Relaxed structures from a DFT study of Sb on In's site in InP (F-43m)

They can include metastable forms and reference structures, such as a clean host or a free molecule. Learned potentials proposed many of the starting structures, and made any amorphous part.

A periodic cell (In107P108Sb), relaxed in HSE06:
216
Lattice="0 0 17.7201 0 17.7203 0 -17.7203 0 0" pbc="T T T"
In -11.813 0.002 -0.002
In -8.861 2.955 0
In -2.966 2.965 0.019
In -11.795 5.925 0
In -5.91 5.91 0.002
In 0.002 5.913 0.002
In -14.765 8.862 -0.001
In -8.857 8.857 0
In -2.955 8.861 0
In -11.802 11.802 0
In -5.925 11.795 -0.001
In -0.002 11.813 -0.002
In -8.862 14.765 -0.001
Sb -17.69 17.69 0.03
In -5.913 17.718 0.002
P -10.338 1.477 1.477
P -4.439 1.476 1.483
P -7.386 4.432 1.478
P -1.476 4.439 1.483
P -13.26 4.46 1.484
P -16.242 7.386 1.479
P -10.329 7.394 1.482
P -4.433 7.386 1.478
P -13.291 10.339 1.477
P -7.394 10.329 1.482
P -1.478 10.337 1.477
P -16.249 13.3 1.471
P -10.339 13.291 1.477
P -4.46 13.26 1.484
P -13.3 16.249 1.471
P -7.386 16.241 1.479
P -16.164 1.601 1.557
P -1.601 16.164 1.557
In -14.772 11.819 2.949
In -11.82 14.771 2.949
In -14.748 0.016 2.972
In -8.862 0.001 2.955
In -2.999 0.002 2.996
In -11.808 2.958 2.957
In -5.914 2.958 2.958
In -0.002 2.999 2.996
In -14.763 5.913 2.957
In -8.86 5.91 2.957
In -2.958 5.914 2.958
In -11.814 8.864 2.955
In -5.91 8.86 2.957
In -0.001 8.862 2.955
In -8.864 11.814 2.955
In -2.958 11.808 2.957
In -0.016 14.748 2.972
In -5.913 14.763 2.957
P -13.271 1.483 4.449
P -7.387 1.477 4.434
P -1.48 1.48 4.432
P -10.333 4.433 4.435
P -4.431 4.431 4.432
P -13.287 7.388 4.433
P -7.383 7.383 4.434
P -1.478 7.387 4.434
P -16.243 10.339 4.429
P -10.338 10.338 4.432
P -4.434 10.333 4.435
P -13.294 13.293 4.427
P -7.388 13.287 4.433
P -1.483 13.271 4.449
P -16.249 16.249 4.421
P -10.339 16.243 4.429
P -16.236 4.46 4.46
P -4.46 16.236 4.46
In -11.802 0 5.918
In -5.925 0.001 5.926
In -0.002 0.002 5.907
In -14.763 2.958 5.912
In -8.859 2.957 5.91
In -2.956 2.956 5.911
In -11.812 5.91 5.908
In -5.907 5.907 5.91
In -0.001 5.925 5.926
In -14.765 8.864 5.906
In -8.861 8.861 5.908
In -2.957 8.859 5.91
In -11.816 11.816 5.904
In -5.91 11.812 5.908
In -0.001 11.802 5.918
In -14.772 14.771 5.901
In -8.864 14.765 5.906
In -2.958 14.763 5.912
P -16.243 1.477 7.383
P -10.329 1.48 7.391
P -4.433 1.478 7.386
P -13.286 4.433 7.387
P -7.381 4.43 7.387
P -1.478 4.433 7.386
P -16.238 7.394 7.391
P -10.335 7.384 7.385
P -4.43 7.381 7.387
P -13.288 10.338 7.382
P -7.384 10.335 7.385
P -1.48 10.329 7.391
P -16.243 13.291 7.381
P -10.338 13.288 7.382
P -4.434 13.286 7.387
P -13.291 16.243 7.381
P -7.394 16.238 7.391
P -1.478 16.243 7.383
In -14.765 0.001 8.859
In -8.857 0.001 8.863
In -2.955 0 8.859
In -11.81 2.957 8.861
In -5.905 2.955 8.864
In 0 2.955 8.859
In -14.764 5.91 8.86
In -8.859 5.907 8.862
In -2.955 5.905 8.864
In -11.813 8.861 8.859
In -5.908 8.859 8.862
In -0.001 8.857 8.863
In -14.765 11.814 8.856
In -8.861 11.813 8.859
In -2.957 11.81 8.861
In -11.814 14.765 8.856
In -5.91 14.764 8.86
In -0.001 14.765 8.859
P -13.286 1.477 10.334
P -7.382 1.478 10.338
P -1.476 1.476 10.335
P -16.243 4.432 10.334
P -10.333 4.43 10.339
P -4.428 4.428 10.342
P -13.286 7.383 10.337
P -7.381 7.381 10.339
P -1.478 7.382 10.338
P -16.238 10.329 10.327
P -10.335 10.335 10.336
P -4.43 10.333 10.339
P -13.287 13.287 10.332
P -7.383 13.286 10.337
P -1.478 13.286 10.333
P -16.242 16.241 10.334
P -10.329 16.238 10.327
P -4.433 16.242 10.334
In -11.795 0.001 11.795
In -14.763 2.957 11.807
In -8.856 2.955 11.815
In -2.951 2.95 11.816
In -11.81 5.907 11.813
In -5.905 5.905 11.815
In 0.002 5.91 11.81
In -14.764 8.86 11.811
In -8.859 8.859 11.813
In -2.955 8.856 11.815
In -11.812 11.812 11.811
In -5.907 11.81 11.813
In -0.001 11.794 11.795
In -14.763 14.763 11.807
In -8.86 14.764 11.81
In -2.958 14.762 11.806
In -5.91 17.718 11.81
In 0.002 17.718 11.808
P -16.238 1.476 13.281
P -10.334 1.478 13.288
P -4.433 1.473 13.288
P -13.289 4.431 13.289
P -7.379 4.428 13.292
P -1.473 4.432 13.288
P -16.243 7.386 13.288
P -10.333 7.381 13.29
P -4.428 7.379 13.292
P -13.286 10.333 13.287
P -7.381 10.333 13.29
P -1.478 10.334 13.288
P -16.236 13.26 13.26
P -10.333 13.286 13.287
P -4.431 13.289 13.289
P -13.26 16.236 13.26
P -7.386 16.242 13.288
P -1.476 16.238 13.281
In -14.725 0.002 14.721
In -0.002 14.724 14.721
In -8.861 0 14.766
In -17.701 2.965 14.755
In -11.809 2.956 14.764
In -5.904 2.95 14.77
In -14.763 5.914 14.763
In -8.856 5.905 14.765
In -2.951 5.904 14.77
In -11.81 8.859 14.764
In -5.905 8.856 14.765
In 0 8.861 14.765
In -14.763 11.808 14.762
In -8.859 11.81 14.764
In -2.956 11.809 14.764
In -11.808 14.763 14.762
In -5.914 14.762 14.763
In -2.965 17.701 14.755
P -16.163 16.163 16.119
P -13.289 1.48 16.24
P -7.385 1.476 16.244
P -1.507 1.507 16.213
P -16.238 4.439 16.244
P -10.334 4.433 16.242
P -4.433 4.433 16.247
P -13.286 7.387 16.243
P -7.382 7.382 16.242
P -1.476 7.385 16.244
P -16.243 10.337 16.243
P -10.329 10.329 16.24
P -4.433 10.334 16.242
P -13.271 13.271 16.237
P -7.387 13.286 16.243
P -1.48 13.289 16.24
P -10.338 16.243 16.243
P -4.439 16.238 16.244
In -14.725 2.999 17.718
In -14.748 14.748 17.704
In -2.999 14.725 17.718

A periodic cell (In107P108Sb, charge +1, net moment 1 μB), relaxed in HSE06:
216
Lattice="0 0 17.7201 0 17.7203 0 -17.7203 0 0" pbc="T T T"
In -11.818 0 0
In -8.86 2.958 0
In -2.952 8.854 -0.001
In -17.714 11.813 -0.001
P -4.394 13.254 1.425
P -16.242 1.479 1.477
P -10.336 1.476 1.474
P -4.428 1.491 1.476
P -13.29 4.43 1.476
P -7.385 4.434 1.475
P -1.474 4.433 1.477
P -16.242 7.382 1.476
P -10.339 7.382 1.476
P -4.429 7.381 1.475
P -13.293 10.335 1.477
P -7.385 10.326 1.475
P -1.473 10.334 1.472
P -16.241 13.29 1.475
P -10.351 13.288 1.476
P -13.294 16.245 1.475
P -1.465 16.245 1.475
P -7.404 16.264 1.456
In -2.921 0.034 2.924
In -8.895 11.781 2.924
In -14.768 0.004 2.953
In -8.884 0.024 2.987
In -17.714 2.96 2.952
In -11.816 2.956 2.955
In -5.907 2.969 2.954
In -14.766 5.906 2.953
In -8.864 5.908 2.953
In -2.95 5.908 2.953
In -5.907 8.847 2.953
In -17.716 8.856 2.955
In -11.82 8.854 2.952
In -14.768 11.811 2.953
In -2.928 11.788 2.976
In -17.707 14.768 2.953
In -11.829 14.767 2.954
Sb -5.899 14.759 2.961
P -13.293 1.479 4.429
P -7.384 1.491 4.432
P -1.47 1.484 4.435
P -16.243 4.433 4.431
P -10.339 4.433 4.429
P -4.429 4.434 4.431
P -13.293 7.382 4.431
P -7.385 7.381 4.431
P -1.476 7.383 4.43
P -16.243 10.336 4.43
P -10.344 10.33 4.435
P -4.431 10.329 4.429
P -13.294 13.289 4.431
P -1.469 13.292 4.429
P -16.241 16.245 4.431
P -10.351 16.244 4.432
P -7.435 13.254 4.467
P -4.394 16.294 4.466
In -17.714 0.001 5.908
In -11.826 0.009 5.915
In -5.936 0.034 5.939
In -14.768 2.957 5.909
In -8.869 2.965 5.915
In -2.952 2.961 5.908
In -11.817 5.908 5.909
In -5.907 5.908 5.91
In 0.001 5.908 5.908
In -14.768 8.859 5.908
In -8.862 8.854 5.908
In -2.948 8.853 5.913
In -17.713 11.808 5.913
In -11.821 11.813 5.908
In -5.884 11.789 5.932
In -2.929 14.744 5.932
In -14.768 14.767 5.91
In -8.895 14.796 5.94
P -16.243 1.478 7.385
P -10.339 1.479 7.385
P -4.425 1.484 7.39
P -13.291 4.431 7.384
P -7.383 4.433 7.386
P -1.476 4.431 7.384
P -16.244 7.384 7.384
P -10.338 7.383 7.385
P -4.431 7.383 7.384
P -13.292 10.336 7.384
P -7.389 10.334 7.387
P -1.476 10.337 7.384
P -16.243 13.291 7.384
P -10.344 13.285 7.39
P -4.431 13.292 7.391
P -13.293 16.244 7.386
P -7.385 16.245 7.395
P -1.474 16.249 7.386
In -14.768 0.002 8.863
In -8.869 0.009 8.87
In -2.952 0.001 8.867
In -11.817 2.957 8.863
In -5.908 2.96 8.866
In 0.001 2.955 8.861
In -14.768 5.907 8.861
In -8.863 5.908 8.863
In -2.952 5.908 8.861
In -17.719 8.858 8.862
In -11.815 8.859 8.861
In -5.906 8.856 8.864
In -14.768 11.812 8.862
In -8.862 11.813 8.867
In -2.948 11.808 8.867
In -17.716 14.766 8.864
In -11.82 14.769 8.867
In -5.908 14.768 8.873
P -13.29 1.477 10.338
P -7.384 1.479 10.338
P -1.476 1.478 10.337
P -16.244 4.43 10.337
P -10.337 4.43 10.338
P -4.429 4.433 10.338
P -13.291 7.383 10.337
P -7.385 7.382 10.338
P -1.476 7.384 10.337
P -16.244 10.336 10.337
P -10.338 10.336 10.337
P -4.431 10.336 10.337
P -13.293 13.289 10.338
P -7.385 13.29 10.339
P -1.476 13.291 10.337
P -16.243 16.245 10.338
P -10.34 16.244 10.338
P -4.429 16.245 10.339
In -17.718 0.002 11.813
In -11.815 0.002 11.815
In -5.907 0.003 11.813
In -14.767 2.955 11.814
In -8.862 2.955 11.815
In -2.951 2.957 11.812
In -11.815 5.907 11.814
In -5.907 5.906 11.814
In 0.001 5.907 11.813
In -14.767 8.859 11.813
In -8.863 8.858 11.813
In -2.952 8.859 11.813
In -11.817 11.812 11.812
In -5.907 11.811 11.813
In 0.001 11.812 11.813
In -14.766 14.767 11.814
In -8.864 14.767 11.813
In -2.95 14.767 11.813
P -16.242 1.477 13.29
P -10.337 1.477 13.291
P -4.431 1.479 13.288
P -13.29 4.43 13.29
P -7.384 4.429 13.291
P -1.476 4.431 13.289
P -16.244 7.383 13.29
P -10.337 7.382 13.29
P -4.429 7.382 13.288
P -13.291 10.336 13.289
P -7.383 10.335 13.288
P -1.476 10.336 13.289
P -16.243 13.289 13.287
P -10.339 13.291 13.288
P -4.429 13.289 13.286
P -13.29 16.244 13.291
P -7.385 16.245 13.286
P -1.474 16.244 13.288
In -14.765 0.002 14.765
In -8.86 0 14.762
In -2.945 0.009 14.755
In -17.717 2.957 14.764
In -11.814 2.954 14.766
In -5.905 2.956 14.764
In -14.767 5.907 14.765
In -8.862 5.905 14.765
In -2.951 5.908 14.764
In -11.817 8.857 14.764
In -5.908 8.854 14.76
In 0.001 8.859 14.765
In -14.768 11.812 14.764
In -8.869 11.805 14.755
In -2.952 11.813 14.759
In -17.714 14.769 14.76
In -11.816 14.765 14.764
In -5.907 14.767 14.751
P -13.289 1.477 16.244
P -7.386 1.476 16.245
P -1.475 1.479 16.241
P -16.242 4.43 16.243
P -10.337 4.429 16.244
P -4.431 4.433 16.241
P -13.29 7.382 16.243
P -7.384 7.382 16.241
P -1.476 7.383 16.242
P -16.243 10.336 16.242
P -10.339 10.336 16.241
P -4.425 10.33 16.236
P -13.293 13.291 16.241
P -7.384 13.288 16.229
P -1.47 13.285 16.236
P -16.242 16.244 16.241
P -10.336 16.246 16.245
P -4.428 16.244 16.229
In -17.71 0.009 17.712
In -5.873 0.024 17.696
In -14.765 2.955 17.718
In -2.945 2.965 17.711
In -17.718 5.907 17.718
In -11.815 5.905 17.718
In -5.907 5.908 17.717
In -14.768 8.858 17.718
In -8.869 8.85 17.712
In -11.826 11.805 17.711
In -5.936 11.781 17.686
In -8.884 14.733 17.696
In -14.768 14.767 17.717
In -2.921 14.796 17.686

A periodic cell (In107P108Sb, charge +2), relaxed in HSE06:
216
Lattice="0 0 17.7201 0 17.7203 0 -17.7203 0 0" pbc="T T T"
In -11.822 -0.001 0
In -14.766 2.957 -0.002
In -8.86 2.962 0
In -17.717 5.909 -0.001
In -11.817 5.905 -0.002
In -14.769 8.857 -0.001
In -2.955 8.853 0.002
In -17.713 11.815 0.002
P -16.242 1.479 1.478
P -10.324 1.464 1.472
P -4.43 1.499 1.476
P -13.287 4.427 1.478
P -7.386 4.436 1.474
P -1.474 4.432 1.478
P -16.248 7.387 1.478
P -10.339 7.382 1.478
P -4.428 7.377 1.475
P -13.292 10.334 1.478
P -7.384 10.314 1.476
P -1.49 10.35 1.473
P -16.238 13.288 1.475
P -10.359 13.29 1.476
P -4.45 13.31 1.499
P -13.296 16.246 1.474
P -7.365 16.225 1.495
P -1.454 16.244 1.476
In -2.926 0.028 2.895
In -8.888 11.786 2.894
In -14.767 0.005 2.953
In -8.889 0.029 3.011
In -11.811 2.951 2.956
In -5.907 2.981 2.953
In -0.003 2.95 2.951
In -14.767 5.907 2.954
In -8.865 5.907 2.953
In -2.948 5.906 2.954
In -5.906 8.833 2.954
In -11.811 8.863 2.951
In -0.003 8.863 2.956
In -14.767 11.808 2.954
In -2.925 11.785 3.013
In -17.693 14.766 2.954
In -11.841 14.767 2.953
Sb -5.908 14.768 2.952
P -13.292 1.479 4.428
P -7.385 1.499 4.43
P -1.49 1.462 4.434
P -16.247 4.426 4.428
P -10.339 4.432 4.428
P -4.428 4.435 4.432
P -13.286 7.387 4.428
P -7.385 7.377 4.432
P -1.474 7.381 4.429
P -16.241 10.334 4.429
P -4.428 10.313 4.432
P -10.322 10.351 4.434
P -13.296 13.288 4.432
P -7.361 13.31 4.41
P -1.453 13.288 4.432
P -16.238 16.245 4.432
P -10.359 16.245 4.43
P -4.45 16.221 4.41
In -17.713 -0.002 5.905
In -11.832 0.015 5.921
In -5.966 0.028 5.934
In -14.769 2.957 5.908
In -8.875 2.972 5.921
In -2.955 2.96 5.905
In -17.716 5.904 5.909
In -11.817 5.909 5.908
In -5.906 5.906 5.912
In -2.938 8.84 5.922
In -14.764 8.856 5.909
In -8.859 8.853 5.905
In -17.701 11.798 5.922
In -11.82 11.815 5.905
In -5.847 11.785 5.935
In -2.925 14.707 5.935
In -14.767 14.766 5.912
In -8.888 14.826 5.934
P -16.246 1.475 7.382
P -10.339 1.479 7.386
P -4.426 1.462 7.369
P -13.291 4.431 7.383
P -7.382 4.432 7.386
P -1.478 4.427 7.382
P -16.242 7.382 7.383
P -10.335 7.385 7.382
P -4.431 7.381 7.386
P -13.288 10.338 7.382
P -1.473 10.333 7.387
P -7.387 10.35 7.37
P -16.241 13.291 7.386
P -10.322 13.286 7.369
P -4.428 13.288 7.407
P -13.292 16.242 7.386
P -7.384 16.244 7.406
P -1.49 16.247 7.37
In -14.769 0.001 8.863
In -8.875 0.015 8.878
In -2.955 -0.002 8.867
In -11.819 2.958 8.865
In -5.909 2.95 8.857
In 0.001 2.954 8.861
In -14.767 5.906 8.862
In -8.861 5.909 8.863
In -2.951 5.904 8.864
In -17.714 8.854 8.866
In -11.814 8.859 8.861
In -5.904 8.863 8.857
In -14.764 11.811 8.864
In -8.859 11.815 8.867
In -2.938 11.798 8.879
In -11.81 14.769 8.857
In -5.906 14.766 8.887
In -0.003 14.764 8.857
P -13.291 1.476 10.337
P -7.382 1.479 10.338
P -1.478 1.475 10.335
P -16.244 4.429 10.336
P -10.337 4.431 10.337
P -4.432 4.426 10.333
P -13.29 7.384 10.336
P -7.382 7.387 10.333
P -1.477 7.382 10.338
P -16.242 10.337 10.338
P -10.335 10.338 10.335
P -4.431 10.334 10.339
P -13.286 13.292 10.333
P -7.385 13.288 10.343
P -1.474 13.291 10.339
P -16.248 16.242 10.333
P -10.339 16.242 10.338
P -4.428 16.245 10.343
In -17.717 0.001 11.811
In -11.817 0.001 11.815
In -5.907 0.005 11.813
In -14.767 2.955 11.813
In -8.862 2.957 11.815
In -2.952 2.957 11.811
In -17.718 5.906 11.814
In -11.815 5.907 11.813
In -5.906 5.907 11.813
In -14.767 8.858 11.814
In -8.861 8.857 11.811
In -2.951 8.856 11.816
In -17.717 11.811 11.816
In -11.817 11.812 11.811
In -5.906 11.808 11.814
In -14.767 14.766 11.813
In -8.865 14.767 11.813
In -2.948 14.767 11.814
P -16.243 1.476 13.289
P -10.336 1.476 13.291
P -4.432 1.479 13.288
P -13.29 4.43 13.29
P -7.382 4.427 13.293
P -1.477 4.431 13.289
P -16.244 7.384 13.291
P -10.337 7.383 13.289
P -4.432 7.387 13.294
P -13.291 10.337 13.289
P -7.382 10.334 13.288
P -1.478 10.338 13.293
P -16.248 13.292 13.294
P -10.339 13.292 13.288
P -4.428 13.288 13.285
P -13.287 16.242 13.293
P -7.386 16.246 13.284
P -1.474 16.242 13.288
In -2.939 0.015 14.748
In -8.875 11.799 14.748
In -5.907 14.767 14.739
In -14.766 0.001 14.763
In -8.86 -0.001 14.758
In -17.715 2.958 14.761
In -11.815 2.955 14.765
In -5.904 2.951 14.769
In -14.767 5.907 14.765
In -8.862 5.905 14.763
In -2.952 5.909 14.763
In -11.819 8.855 14.761
In -5.909 8.863 14.77
In 0.001 8.859 14.766
In -14.769 11.812 14.763
In -2.955 11.815 14.76
In -11.811 14.764 14.769
In -0.003 14.769 14.77
P -13.289 1.476 16.244
P -1.474 1.479 16.241
P -16.243 4.431 16.244
P -10.336 4.429 16.244
P -4.432 4.432 16.241
P -13.291 7.383 16.244
P -7.382 7.382 16.241
P -1.478 7.385 16.245
P -16.246 10.338 16.245
P -10.339 10.334 16.241
P -13.292 13.292 16.241
P -7.384 13.29 16.221
P -16.242 16.242 16.241
P -4.43 16.245 16.221
P -7.388 1.464 16.256
P -4.426 10.351 16.258
P -1.491 13.286 16.258
P -10.324 16.249 16.256
In -17.702 0.014 17.705
In -5.849 0.029 17.691
In -2.939 2.972 17.705
In -5.907 5.907 17.715
In -8.875 8.842 17.705
In -11.832 11.799 17.705
In -5.966 11.786 17.692
In -8.889 14.709 17.691
In -14.767 14.767 17.715
In -2.926 14.826 17.692

A periodic cell (In107P108Sb, charge +2), relaxed in HSE06:
216
Lattice="0 0 17.7201 0 17.7203 0 -17.7203 0 0" pbc="T T T"
In -11.822 -0.001 0
In -8.86 2.962 0
In -17.717 5.909 -0.002
In -14.769 8.857 -0.002
In -2.955 8.853 0.001
In -17.713 11.815 0.001
P -16.242 1.479 1.478
P -10.324 1.464 1.472
P -4.43 1.499 1.475
P -13.287 4.427 1.478
P -7.386 4.436 1.474
P -1.474 4.432 1.478
P -16.248 7.388 1.478
P -10.339 7.382 1.478
P -4.428 7.378 1.475
P -13.292 10.335 1.478
P -7.384 10.314 1.476
P -1.49 10.351 1.473
P -16.238 13.288 1.475
P -10.359 13.29 1.475
P -4.449 13.31 1.498
P -13.296 16.246 1.474
P -7.364 16.225 1.495
P -1.454 16.244 1.476
In -2.925 0.028 2.894
In -8.888 11.786 2.894
In -14.767 0.005 2.953
In -8.889 0.029 3.011
In -11.811 2.951 2.956
In -5.907 2.981 2.953
In -0.003 2.95 2.951
In -14.767 5.907 2.954
In -8.865 5.907 2.953
In -2.948 5.907 2.953
In -5.906 8.833 2.954
In -11.811 8.863 2.951
In -0.003 8.863 2.956
In -14.767 11.808 2.953
In -2.925 11.785 3.013
In -17.693 14.766 2.954
In -11.841 14.767 2.953
Sb -5.907 14.768 2.952
P -13.292 1.479 4.428
P -7.384 1.499 4.43
P -1.491 1.462 4.434
P -16.247 4.426 4.428
P -10.339 4.432 4.428
P -4.428 4.436 4.432
P -13.286 7.388 4.428
P -7.385 7.378 4.432
P -1.474 7.381 4.429
P -16.241 10.334 4.429
P -4.428 10.313 4.432
P -10.322 10.351 4.434
P -13.296 13.288 4.432
P -7.361 13.31 4.41
P -1.453 13.288 4.432
P -16.238 16.245 4.432
P -10.359 16.245 4.43
P -4.45 16.222 4.41
In -17.713 -0.001 5.905
In -11.832 0.015 5.921
In -5.966 0.028 5.934
In -14.769 2.957 5.908
In -8.875 2.972 5.921
In -2.955 2.96 5.905
In -17.716 5.904 5.909
In -11.817 5.909 5.908
In -5.907 5.907 5.912
In -2.938 8.841 5.922
In -14.764 8.856 5.909
In -8.859 8.853 5.905
In -17.701 11.798 5.922
In -11.82 11.815 5.905
In -5.847 11.785 5.935
In -2.925 14.707 5.935
In -14.767 14.767 5.912
In -8.888 14.826 5.934
P -16.246 1.475 7.382
P -10.339 1.479 7.385
P -4.426 1.462 7.369
P -13.291 4.431 7.383
P -7.382 4.432 7.385
P -1.478 4.427 7.382
P -16.242 7.382 7.383
P -10.335 7.386 7.382
P -4.431 7.381 7.386
P -13.287 10.338 7.382
P -1.473 10.333 7.387
P -7.387 10.351 7.369
P -16.241 13.291 7.386
P -10.322 13.286 7.369
P -4.428 13.289 7.407
P -13.292 16.242 7.386
P -7.384 16.244 7.406
P -1.49 16.247 7.37
In -14.769 0.001 8.863
In -8.875 0.015 8.878
In -2.955 -0.001 8.867
In -11.819 2.959 8.865
In -5.909 2.95 8.857
In 0.001 2.954 8.861
In -14.766 5.906 8.862
In -8.861 5.909 8.863
In -2.951 5.904 8.864
In -17.714 8.854 8.866
In -11.814 8.859 8.861
In -5.904 8.863 8.857
In -14.764 11.812 8.864
In -8.859 11.815 8.867
In -2.938 11.798 8.879
In -11.81 14.769 8.857
In -5.906 14.767 8.887
In -0.003 14.764 8.857
P -13.291 1.476 10.337
P -7.382 1.479 10.338
P -1.478 1.475 10.334
P -16.244 4.429 10.336
P -10.337 4.431 10.337
P -4.432 4.426 10.333
P -13.289 7.384 10.336
P -7.382 7.388 10.333
P -1.477 7.382 10.338
P -16.242 10.337 10.338
P -10.335 10.338 10.334
P -4.431 10.334 10.339
P -13.286 13.292 10.333
P -7.385 13.288 10.342
P -1.474 13.291 10.339
P -16.248 16.242 10.333
P -10.339 16.242 10.338
P -4.428 16.245 10.342
In -17.717 0.001 11.811
In -11.817 0.002 11.815
In -5.907 0.005 11.813
In -14.767 2.955 11.813
In -8.862 2.957 11.815
In -2.952 2.957 11.811
In -17.718 5.906 11.813
In -11.815 5.907 11.813
In -5.906 5.907 11.813
In -14.767 8.858 11.813
In -8.861 8.857 11.811
In -2.951 8.856 11.816
In -17.716 11.812 11.816
In -11.817 11.812 11.811
In -5.906 11.808 11.813
In -14.767 14.766 11.813
In -8.865 14.767 11.813
In -2.948 14.767 11.813
P -16.243 1.476 13.289
P -10.336 1.476 13.291
P -4.432 1.479 13.288
P -13.29 4.43 13.29
P -7.382 4.427 13.293
P -1.477 4.431 13.289
P -16.244 7.384 13.29
P -10.337 7.383 13.289
P -4.432 7.387 13.294
P -13.291 10.338 13.289
P -7.382 10.335 13.288
P -1.478 10.338 13.292
P -16.248 13.292 13.294
P -10.339 13.292 13.288
P -4.428 13.288 13.284
P -13.287 16.242 13.293
P -7.386 16.246 13.284
P -1.474 16.242 13.288
In -2.939 0.015 14.748
In -8.875 11.799 14.748
In -5.907 14.767 14.739
In -14.766 0.002 14.763
In -8.86 -0.001 14.758
In -17.715 2.959 14.761
In -11.815 2.955 14.765
In -5.904 2.951 14.769
In -14.767 5.907 14.765
In -8.862 5.906 14.763
In -2.952 5.909 14.763
In -11.819 8.855 14.761
In -5.909 8.863 14.77
In 0.001 8.859 14.766
In -14.769 11.812 14.763
In -2.955 11.815 14.759
In -11.811 14.765 14.769
In -0.003 14.769 14.769
P -13.289 1.476 16.244
P -1.474 1.479 16.241
P -16.243 4.431 16.243
P -10.336 4.429 16.244
P -4.432 4.432 16.241
P -13.291 7.383 16.243
P -7.382 7.382 16.241
P -1.478 7.386 16.245
P -16.246 10.338 16.245
P -10.339 10.335 16.241
P -13.292 13.292 16.241
P -7.384 13.29 16.221
P -16.242 16.242 16.241
P -4.43 16.245 16.221
P -7.388 1.464 16.256
P -4.426 10.351 16.258
P -1.491 13.286 16.258
P -10.324 16.249 16.256
In -17.702 0.015 17.705
In -5.849 0.029 17.691
In -14.766 2.957 17.718
In -2.939 2.972 17.705
In -11.817 5.906 17.718
In -5.907 5.907 17.715
In -8.875 8.842 17.705
In -11.832 11.799 17.705
In -5.966 11.786 17.692
In -8.889 14.709 17.691
In -14.767 14.767 17.715
In -2.925 14.826 17.692
